First-principles data

[MACE-MPA-0 (machine-learned potential)] Al8 Eu2 Ge3 Rh2 Si1 (I4mm, #107), at a pressure of 8 GPa: volume = 17.2 Å³ per atom